crystal; symmetry; method; result
LuScO4; Cm; SevenNet-0 (machine-learned potential); "shear modulus (Hill average) 37.77 GPa; Young's modulus (Hill average) 102.4 GPa; Poisson's ratio (Hill average) 0.355; longitudinal speed of sound in a polycrystal 4.965 km/s; transverse speed of sound in a polycrystal 2.353 km/s; elastic Debye temperature 349.0 K"
B4N2AsP; Pm; HSE06; "shear modulus (Hill average) 194.3 GPa; Young's modulus (Hill average) 452.5 GPa; highest zone-centre vibration of the computed cell 1045 cm⁻¹; Poisson's ratio (Hill average) 0.164; Vickers hardness (empirical estimate) 29.34 GPa; longitudinal speed of sound in a polycrystal 10.86 km/s"
Mg₂FeH₆; Fm3̄m; PET-OMAD-S (machine-learned potential); "shear modulus (Hill average) 62.41 GPa; Young's modulus (Hill average) 147.6 GPa; elastic constant C11 172.0 GPa; elastic constant C12 30.19 GPa; elastic constant C44 57.31 GPa; Poisson's ratio (Hill average) 0.182"
In3Al2As4Sb; Imm2; PET-OMat-S (machine-learned potential); "shear modulus (Hill average) 27.68 GPa; Young's modulus (Hill average) 70.50 GPa; Poisson's ratio (Hill average) 0.274; Vickers hardness (empirical estimate) 4.180 GPa; longitudinal speed of sound in a polycrystal 4.297 km/s; transverse speed of sound in a polycrystal 2.399 km/s"